Rb2NiO2 (I4/mmm) by r2SCAN+U → ΔEf -1.25 eV per atom
AlGeTi₆ (P6̄m2, No. 187) by DFT-r2SCAN → ΔEf -0.36 eV per atom
Pt3Te2 (R32) by r2SCAN+rVV10 → ΔEf -0.24 eV per atom
Th3IrTe2 (C2/m) by DFT-r2SCAN → ΔEf -1.32 eV per atom
B₂Fe₃Tb (P6/mmm, No. 191) by DFT-r2SCAN → ΔEf -0.24 eV per atom
Cl₅Cs₂Ni (P4/mmm, No. 123) by DFT-r2SCAN → ΔEf -1.59 eV per atom
N₄Y₅ (P3̄m1, No. 164) by DFT-r2SCAN → ΔEf -1.72 eV per atom
BaY2S4 (Pnma) by DFT-r2SCAN → ΔEf -2.49 eV per atom
cadmium polonide (F4̄3m, No. 216) by DFT-r2SCAN → ΔEf -0.37 eV per atom
Br₆Na₃Nd (R3̄, No. 148) by r2SCAN+rVV10 → ΔEf -1.91 eV per atom
AlPO4 (I-4) by r2SCAN+rVV10 → ΔEf -2.87 eV per atom [experiment: AlPO4 (berlinite, P3121): formation enthalpy -2.9942 eV/atom (298.15 K)]
GaLaSn (Cmcm, No. 63) by r2SCAN+rVV10 → ΔEf -0.55 eV per atom
BaF₅Ga (P2₁2₁2₁, No. 19) by r2SCAN+rVV10 → ΔEf -3.58 eV per atom
LuMoO₄ (C2/c, No. 15) by DFT-HSE06 → ΔEf -2.71 eV per atom
Ag₂P₃ (C2/m, No. 12) by DFT-r2SCAN → ΔEf -0.03 eV per atom
Al₅O₈Zn (F4̄3m, No. 216) by DFT-PBEsol → ΔEf -2.67 eV per atom
Cd4OS3 (P-43m) by DFT-r2SCAN → ΔEf -0.85 eV per atom
Ba₂S₃ (I4₁md, No. 109) by r2SCAN+rVV10 → ΔEf -1.96 eV per atom
CaP₄Ru₆ (P6̄m2, No. 187) by DFT-r2SCAN → ΔEf -0.71 eV per atom
NdBi2O4Cl (P4/mmm) by r2SCAN+rVV10 → ΔEf -2.24 eV per atom
W3B (Cmcm) by DFT-r2SCAN → ΔEf -0.12 eV per atom
La₂P₆Pd₂₁ (Fm3̄m, No. 225) by DFT-r2SCAN → ΔEf -0.68 eV per atom
NdCrB4 (Pbam), no spin by DFT-r2SCAN → ΔEf -0.52 eV per atom
GaIn₃O₆ (Ia3̄, No. 206) by r2SCAN+rVV10 → ΔEf -1.93 eV per atom
Ag₁₅Na₂Sr₂ (R3̄m, No. 166) by DFT-PBEsol → ΔEf -0.12 eV per atom
CdSnTe₄Tl₂ (I4̄2m, No. 121) by DFT-r2SCAN → ΔEf -0.40 eV per atom
La2W2O9 (P21/c) by DFT-r2SCAN → ΔEf -3.04 eV per atom [experiment: La2W2O9 (P-1): formation enthalpy -3707 kJ/mol]
Sc3S2 (R-3m) by r2SCAN+rVV10 → ΔEf -1.72 eV per atom
O₄TiV₂ (Fd3̄m, No. 227) by r2SCAN+rVV10 → ΔEf -2.81 eV per atom
L21 MgNi₂Sn by DFT-r2SCAN → ΔEf -0.23 eV per atom
weberite-type calcium pyroantimonate by DFT-r2SCAN → ΔEf -2.36 eV per atom
Rb₂Se₅ (P2₁2₁2₁, No. 19) by r2SCAN+rVV10 → ΔEf -0.71 eV per atom